r²SCAN ΔSCF on r²SCAN+rVV10 geometries predicts that a C atom (in C12H14O3Y; bonded to H, O, 2 C and Y) of the adsorbed product of the step O-Y(MeCp)2* + O3 → O-Y(MeCp)(MeCpO3)* (earlier: Y(MeCp)3 binds at O-H and loses MeCp as MeCpH) on α-cristobalite SiO2(101) with 4.9 single silanols per nm² (coverage 0.61 per nm²) (remark: not checked against measurements; the product may have lower forms) has a core-level C 1s binding-energy shift (relative to C bonded to H, 2 C and Y in gaseous Y(MeCp)3, C-C 1.41 Å, C-Y 2.72 Å) of 2.28 eV, an initial-state part of the C 1s shift (relative to C bonded to H, 2 C and Y in gaseous Y(MeCp)3, C-C 1.41 Å, C-Y 2.72 Å) of 2.46 eV and a final-state (screening) part of the C 1s shift (relative to C bonded to H, 2 C and Y in gaseous Y(MeCp)3, C-C 1.41 Å, C-Y 2.72 Å) of -0.18 eV.